First-principles data

1. C14H10O10 in P-1: r²SCAN+rVV10 hole mass (at 31° from [101]) 2.0 m_e, hole mass (at 7° from [10−1]) 7.7 m_e, hole mass (at 4° from the normal to the ac plane) 16 m_e
2. Cs3CuK2Sb2 in R-3m: r²SCAN+rVV10 hole mass (in the ab plane) 2.3 m_e, hole mass (along c) 0.99 m_e
3. RbCoSeCl6 in P1: r²SCAN+U+rVV10 hole mass (at 2° from [10−1]) 2.5 m_e
4. B12H12Zr in C2/c: r²SCAN hole mass (along b) 0.92 m_e, hole mass (along a) 1.4 m_e